Simulation summary

crystal & case & functional & remark & ΔE$_{mix}$ vs. isostructural 2D NbWS$_{4}$ and 2D NbWTe$_{4}$ [meV per atom] \\
\hline
NbWTeS$_{3}$ & 2D sheet & DFT (PBE) & doubtful: it includes the strain energy of another functional's geometry & 20.06 \\
WNbTe₃S & free-standing 2D crystal & DFT (PBEsol) & - & 21.74 \\